Calculated properties

Formula & System & Theory & Remark & Quadrupole coupling C_Q of ¹¹⁵In [MHz] & Field-gradient asymmetry η \\
\hline
reduced-density amorphous InGaZnO4 (ρ = 5.24 g cm⁻³) & In atom (bonded to 6 O; to 5 O without the defect; 2.65 Å from the defect) at interstitial H (charge -1; as a hydroxyl; nearest metals Zn at 2.5 Å, In at 2.7 Å, In at 2.9 Å, Zn at 3.0 Å and In at 3.4 Å) & DFT-r2SCAN & such values missed their lab check, which had only other elements; a learned potential made the glass; the structure isn't a minimum in HSE06; it may ionize in a larger cell; metals trap two of the electrons, and in HSE06 such forms are almost never as stable as charge +1 & 335 & 0.53 \\